Simulation summary

Formula  Space group  System  Theory  Remark  Substitution energy [eV]
orthorhombic MgZn₂O₃  Amm2  Al_{Zn} defect (site 3 of 4), 1 of 8 replaced  MS0  doubtful: it includes the strain energy of another functional's geometry  -2.4
Sr2ZnTeO6  C2/m  F substituting for O (5-fold site), 1 in 24  hybrid DFT (HSE06)  doubtful: it includes the strain energy of another functional's geometry  0.2